The (100) surface plane of ScInCrF<sub>6</sub> (space group C2, no. 5) (11.6 Å film) was studied in HSE06, where its surface energy per unit area equals 0.29 J/m².
Within PET-OMat-S (machine-learned potential), the (010) surface plane of Co<sub>4</sub>Ni (space group Immm, no. 71) (5.2 Å film) is found to have a surface energy per unit area of 2.58 J/m².
The (010) surface plane of AuAlS<sub>2</sub> (space group P2/c, no. 13) (10.6 Å film) was studied in r2SCAN+rVV10, where its surface energy per unit area equals 0.48 J/m².
The (110) surface plane of CoPt<sub>5</sub>Cu<sub>4</sub> (space group P4/mmm, no. 123) (7.7 Å film) was studied in EAM (force field), where its surface energy per unit area equals 2.50 J/m².
The (100) surface plane of Pd<sub>4</sub>AuSn (space group C2/m, no. 12) (12.5 Å film) was studied in PET-OMAD-S (machine-learned potential), where its surface energy per unit area equals 1.60 J/m².
Within LDA, the (001) surface plane of YFeAl<sub>4</sub> (space group Pmma, no. 51) (20.0 Å film) (remark: doubtful: it includes the strain energy of another functional's geometry) is found to have a surface energy per unit area of 1.60 J/m².
Within SevenNet-l3i5 (machine-learned potential), the (11-20) surface of CaNbB4 (space group P6/mmm) (4.6 Å film) is found to have a surface energy per unit area of 1.95 J/m².
Within r2SCAN, the (001) surface plane of HgP<sub>2</sub> (space group P4<sub>3</sub>2<sub>1</sub>2, no. 96) (14.7 Å film) is found to have a surface energy per unit area of 0.39 J/m².
Within r2SCAN+D3(BJ)-ATM, the (11-20) surface of TiMo3Ga2C2 (space group P3m1) (4.5 Å film) (remark: doubtful: it includes the strain energy of another functional's geometry) is found to have a surface energy per unit area of 2.63 J/m².
The (0001) surface plane of Mn<sub>2</sub>PtNi<sub>9</sub> (space group P-3m1, no. 164) (6.1 Å film) was studied in PBEsol, where its surface energy per unit area equals 2.40 J/m².
The (100) surface plane of FrCuO (space group Cmcm, no. 63) (6.1 Å film) was studied in MS0 (remark: doubtful: it includes the strain energy of another functional's geometry), where its surface energy per unit area equals 0.16 J/m².
The (10-10) surface plane of LaMn<sub>3</sub>Ge<sub>2</sub> (space group P6<sub>3</sub>/mmc, no. 194) (7.0 Å film) was studied in PBEsol (remark: doubtful), where its surface energy per unit area equals 1.47 J/m².
Within HSE06, the (110) surface of Ti4MoIr5 (space group P4/mmm) (4.0 Å film) (remark: doubtful: it includes the strain energy of another functional's geometry) is found to have a surface energy per unit area of 2.51 J/m².
The (11-20) surface of Al5PAsSb3 (space group R3m) (8.4 Å film) was studied in PBEsol, where its surface energy per unit area equals 0.61 J/m².
The (110) surface of TiV2Ir (space group F-43m) (4.3 Å film) was studied in r2SCAN, where its surface energy per unit area equals 2.59 J/m².
Within HSE06, the (001) surface plane of LaIr<sub>4</sub>B<sub>4</sub> (space group P4<sub>2</sub>/n, no. 86) (4.0 Å film) (remark: doubtful: it includes the strain energy of another functional's geometry) is found to have a surface energy per unit area of 2.12 J/m².